Simulation summary

1. MoNi (P4/mmm, #123): vdW-DF-cx near-Fermi-level density of states (DOS, window half-width ≈ 0.2 eV) 1.112 states/eV per atom, average band velocity magnitude at EF 3.780 10⁵ m/s
2. ordered Sn0.5Ge0.5, film with its surfaces parallel to the (100) planes, thickness of about 11 Å, with substitution of the outermost Sn by Si: r²SCAN near-Fermi-level density of states (DOS, window half-width ≈ 0.2 eV) 0.409 states/eV per atom
3. CuAl2-type chromium diantimonide (I4/mcm, #140), (101) surface plane, 8.6 Å slab: r²SCAN near-Fermi-level density of states (DOS, window half-width ≈ 0.2 eV) 0.569 states/eV per atom, spin polarization ratio near the Fermi energy 14.26 %, maximum site-projected spin moment 3.437 μB
4. SnP (P-3m1), (11-20) surface, 6.2 Å film: LDA (remark: doubtful) near-Fermi-level density of states (DOS, window half-width ≈ 0.2 eV) 0.081 states/eV per atom
5. LiAg2 (P2/m, #10), (001) surface plane, 13.5 Å slab: PBE+D3 near-Fermi-level density of states (DOS, window half-width ≈ 0.2 eV) 0.311 states/eV per atom
6. YCl (yttrium monochloride) (R-3m, #166), atomically thin sheet, 1L: LDA (VWN) near-Fermi-level density of states (DOS, window half-width ≈ 0.2 eV) 1.549 states/eV per atom
7. TaC (tantalum monocarbide), film with its surfaces parallel to the (11-20) planes, thickness of about 8 Å, with substitution of the outermost Ta by W: PW91 near-Fermi-level density of states (DOS, window half-width ≈ 0.2 eV) 0.595 states/eV per atom
8. AuTlSe2 (I-4m2, #119): r²SCAN+rVV10 near-Fermi-level density of states (DOS, window half-width ≈ 0.2 eV) 0.730 states/eV per atom, average band velocity magnitude at EF 3.982 10⁵ m/s
9. B27 titanium monosilicide, (001) surface plane, 5.0 Å slab: PBE near-Fermi-level density of states (DOS, window half-width ≈ 0.2 eV) 1.220 states/eV per atom
10. TaMoN2 (P-3m1, #164): PBEsol near-Fermi-level density of states (DOS, window half-width ≈ 0.2 eV) 0.386 states/eV per atom, average band velocity magnitude at EF 6.278 10⁵ m/s
11. Si2CGe (P3m1, #156), (11-20) surface plane, 3.4 Å slab: LDA near-Fermi-level density of states (DOS, window half-width ≈ 0.2 eV) 0.103 states/eV per atom
12. Fe2Co, film with its surfaces parallel to the (001) planes, film thickness ~12 Å, {110}-oriented with respect to the parent cubic axes, Mo in place of the outermost Fe: PBE near-Fermi-level density of states (DOS, window half-width ≈ 0.2 eV) 1.141 states/eV per atom, spin polarization ratio near the Fermi energy -40.26 %, maximum site-projected spin moment 2.502 μB